Calculated properties

## hydroxylated monoclinic HfO2(-111) surface (2.3 terminal OH/nm², 2.3 bridging OH/nm²), surface Hf atom (bonded to 6 O, and to C of the adsorbate; 1.5 Å below the adsorbate-free surface's top heavy atom) beside intact adsorbed InMe3, coverage 0.76 per nm²
r²SCAN ΔSCF on r²SCAN+rVV10 geometries results
remark: its lab check passed, but had no case like this; less sure for a transition metal in a compound
Hf 4f7/2 core-level shift with respect to the substrate line: -0.04 eV
initial-state contribution to the Hf 4f7/2 core-level shift relative to the substrate peak: -0.03 eV
final-state (screening) contribution to the Hf 4f7/2 binding energy shift from the substrate line: -0.01 eV